At the G0W0@ωB97X-D3(BJ)//ωB97X-D3(BJ) level, gaseous Ga(NEtMe)3 (name: tris(ethylmethylamido)gallium) (remark: not checked against measurements) shows a binding energy of occupied level 20 (counted from the highest, with levels of like energy grouped) of 23.7 eV, a binding energy of occupied level 21 (counted from the highest, with levels of like energy grouped) of 25.2 eV, a binding energy of occupied level 22 (counted from the highest, with levels of like energy grouped) of 25.3 eV and a binding energy of occupied level 23 (counted from the highest, with levels of like energy grouped) of 27.3 eV.
At the G0W0@ωB97X-D3(BJ)//ωB97X-D3(BJ) level, gaseous GaH2(hmds) (name: (bis(trimethylsilyl)amido)dihydridogallium) (remark: not checked against measurements) shows a binding energy of occupied level 20 (counted from the highest, with levels of like energy grouped) of 26.0 eV.
At the G0W0@ωB97X-D3(BJ)//ωB97X-D3(BJ) level, gaseous ZnEt2(NMe3) (name: diethyl(trimethylamine)zinc) (remark: not checked against measurements) shows a binding energy of occupied level 20 (counted from the highest, with levels of like energy grouped) of 19.1 eV, a binding energy of occupied level 21 (counted from the highest, with levels of like energy grouped) of 19.3 eV, a binding energy of occupied level 22 (counted from the highest, with levels of like energy grouped) of 20.4 eV, a binding energy of occupied level 23 (counted from the highest, with levels of like energy grouped) of 23.0 eV, a binding energy of occupied level 24 (counted from the highest, with levels of like energy grouped) of 23.5 eV and a binding energy of occupied level 25 (counted from the highest, with levels of like energy grouped) of 29.4 eV.